First-principles data

1. Mg₃IrAl₃Ge₂ [P-62m]: r2SCAN shear modulus 36.9 GPa, Young's modulus 97.2 GPa, Poisson ratio 0.32, density 5.21 g/cm³, hydrostatic bulk modulus 88.2 GPa, universal anisotropy index 0.26